Computed values

Ti2Co3Pt3 in Pmmm was studied in DFT (r2SCAN), where its magnetic moment per atom equals 0.34 Bohr magnetons per atom.
Within DFT (r2SCAN), HfZr2N4 in I-42d is found to have a magnetic moment per atom of 0.00 Bohr magnetons per atom.
Zn2Ge2Sb3P in C2 was studied in DFT (r2SCAN), where its magnetic moment per atom equals 0.00 Bohr magnetons per atom.
ordered Mg0.4Cd0.6Te0.2S0.8 in C2 was studied in DFT (r2SCAN), where its magnetic moment per atom equals 0.00 Bohr magnetons per atom.
TiV2 in P-3m1 was studied in DFT (r2SCAN), where its magnetic moment per atom equals 0.00 Bohr magnetons per atom.
Within DFT (r2SCAN), Ba2(O2)F2 in C2/m is found to have a magnetic moment per atom of 0.00 Bohr magnetons per atom.
Pb3CrS5 in P63/mcm was studied in DFT (r2SCAN), where its magnetic moment per atom equals 0.00 Bohr magnetons per atom.
Within DFT (r2SCAN), ilmenite-type AgSbO3 is found to have a magnetic moment per atom of 0.00 Bohr magnetons per atom.
Ta3CoAl2C in Fd-3m was studied in DFT (r2SCAN), where its magnetic moment per atom equals 0.00 Bohr magnetons per atom.
LiSrP in P63/mmc was studied in r2SCAN+rVV10, where its magnetic moment per atom equals 0.00 Bohr magnetons per atom.
Within DFT (r2SCAN), LaPt3P in I4mm is found to have a magnetic moment per atom of 0.00 Bohr magnetons per atom.
NaMn5Cl12 in C2/m was studied in r2SCAN+U+rVV10, where its magnetic moment per atom equals 1.33 Bohr magnetons per atom.
NbZn2Al in P4/mmm was studied in DFT (r2SCAN), where its magnetic moment per atom equals 0.00 Bohr magnetons per atom.
Within r2SCANh, KCu2TaS4 in Ama2 is found to have a magnetic moment per atom of 0.00 Bohr magnetons per atom.
K3YSb2O6 in P-3m1 was studied in DFT (r2SCAN), where its magnetic moment per atom equals 0.00 Bohr magnetons per atom.
Ti3Co5 in Im-3m was studied in DFT (r2SCAN), where its magnetic moment per atom equals 0.62 Bohr magnetons per atom.
Within DFT (r2SCAN), Ti5CO2N2 in C2/m is found to have a magnetic moment per atom of 0.00 Bohr magnetons per atom.
Within r2SCAN+rVV10, CaMnSe2 in R-3m is found to have a magnetic moment per atom of 0.00 Bohr magnetons per atom.
Within DFT (r2SCAN), ZrAs2 in Pnma is found to have a magnetic moment per atom of 0.00 Bohr magnetons per atom.
ZrNb2C2 in R-3m was studied in DFT (PBEsol), where its magnetic moment per atom equals 0.00 Bohr magnetons per atom.
NbFe in R-3m was studied in DFT (r2SCAN), where its magnetic moment per atom equals 0.00 Bohr magnetons per atom.
Within DFT (r2SCAN), Tb5GeSi2 in Cmcm (remark: 4f moments left out) is found to have a magnetic moment per atom of 0.00 Bohr magnetons per atom.
Within DFT (r2SCAN), Fe2CoAl4 in I4/mmm is found to have a magnetic moment per atom of 0.31 Bohr magnetons per atom.
Within r2SCAN+rVV10, Cs2SiCl6 in Fm-3m is found to have a magnetic moment per atom of 0.00 Bohr magnetons per atom.
RhZn3 in I4/mmm was studied in DFT (r2SCAN), where its magnetic moment per atom equals 0.00 Bohr magnetons per atom.
Within DFT (r2SCAN), La2C2Te in C2/c is found to have a magnetic moment per atom of 0.00 Bohr magnetons per atom.
CuZn2AlTe4 in I-42m was studied in DFT (r2SCAN), where its magnetic moment per atom equals 0.00 Bohr magnetons per atom.
Within DFT (r2SCAN), CaPt6Ga4 in P-6m2 is found to have a magnetic moment per atom of 0.00 Bohr magnetons per atom.
Within DFT (r2SCAN), Nb10C7 in C2/m is found to have a magnetic moment per atom of 0.00 Bohr magnetons per atom.
Within DFT (r2SCAN), ScIn3Se6 in R3 is found to have a magnetic moment per atom of 0.00 Bohr magnetons per atom.
Within DFT (r2SCAN), ScNiSi in Pnma is found to have a magnetic moment per atom of 0.00 Bohr magnetons per atom.
RaAlSi5O2N7 in P1 was studied in DFT (r2SCAN), where its magnetic moment per atom equals 0.00 Bohr magnetons per atom.